First-principles data

tetragonal titanium gallium carbide Ti6Ga2C (P4/mmm, tetragonal) (+2% strain applied along the [001] axis) was studied in HSE06, where its atomic volume equals 15 A^3/atom.
kesterite Cu2ZnGeTe4 was studied in LDA (remark: doubtful: it includes the strain energy of another functional's geometry), where its E_f equals -0.1 eV per atom.
rhombohedral ordered Ga0.25Al0.75As0.75Sb0.25 (R3m, rhombohedral) was studied in PBEsol, where its stiffness matrix element C33 equals 128.8 GPa, its stiffness matrix element C44 equals 32.79 GPa, its max. Γ phonon freq. (computed cell) equals 367.5 1/cm, its Hill-averaged Poisson ratio equals 0.264, its empirically predicted hardness HV equals 5.551 GPa and its longitudinal sound speed in the polycrystalline material equals 5.196 km s⁻¹.
Within HSE12, CsNaMgSe2 (I-4m2) is found to have a computed minimum direct energy gap of 3.520 eV and a median optical excitation energy of 7.050 eV.